DFT results

1. ZnInGaSn (F-43m): DFT-r2SCAN N_3d(EF) of Zn in states/(eV·Zn atom) 0.008, N_5s(EF) of In in states/(eV·In atom) 0.13, N_5p(EF) of In in states/(eV·In atom) 0.36, N_4s(EF) of Ga in states/(eV·Ga atom) 0.11, N_4p(EF) of Ga in states/(eV·Ga atom) 0.30, N_5s(EF) of Sn in states/(eV·Sn atom) 0.090
2. Ba3 Br1 H5 (Cmcm): DFT-HSE06 theoretical Eg^dir 3.75 eV, theoretical E_gap with SO coupling 3.56 eV